Calculated properties

Q: What does r2SCAN molecular dynamics give for the recoil ejection of H from the surface of modified H:Si(111), 1 ML H on top Si sites plus 5.2 H per nm² (single trajectory, topmost H bonded to 1 surface Si atom and given 4.29 eV of kinetic energy along the outward normal, 1.15 nm² supercell, T = 0 K)?
A: The force pulling the H back (at 1.92 fs) is 2.00 eV/Å, the force pulling the H back (at 4.08 fs) is 2.72 eV/Å, the force pulling the H back (at 6.82 fs) is 2.50 eV/Å, the force pulling the H back (at 11.21 fs) is 1.02 eV/Å and the force pulling the H back (at 20.06 fs) is 0.40 eV/Å.